Simulation summary

HfSiO4 (I41/amd), F on O's site next to Si on Hf's site, charge +2, spin 1/2, about C1 symmetry, nucleus: Si with 4 O at 1.57 to 1.67 Å, 1.67 Å from the atom with the most spin by DD-PBE0 on HSE06 geometries (remark: the isotropic part lacks core polarization) → ²⁹Si a$_{iso}$ 28.6 MHz, anisotropic ²⁹Si hyperfine constant b (A∥ = a + 2b) -0.77 MHz
diamond cubic Si, $\mathrm{Sn_{Si}}$-$\mathrm{Cu_{i}}$ complex, charge 0, spin 1/2, about C2v symmetry, nucleus: Si with 4 Si at 2.35 to 2.36 Å, 4.8 Å from the atom with the most spin, mean of 2 alike by r²SCAN on HSE06 geometries (remark: probably depends on the cell's size; the isotropic part lacks core polarization) → ²⁹Si a$_{iso}$ -75.2 MHz, anisotropic ²⁹Si hyperfine constant b (A∥ = a + 2b) -2.61 MHz